[HSE06 on r²SCAN geometries] glassy InGaZnO4, O atom (bonded to 1 In, 1 Ga and 1 Zn; 1.59 Å from the defect) at an O vacancy holding two H (charge +2; as one H on metal and a hydroxyl; the missing O was bonded to 3 In and 1 Zn; nearest metals Zn at 1.7 Å, In at 2.2 Å, In at 2.3 Å, In at 2.5 Å and Zn at 3.0 Å) (remark: such values missed their lab check; a learned potential made the glass): quadrupole coupling C_Q of ¹⁷O = 4.42 MHz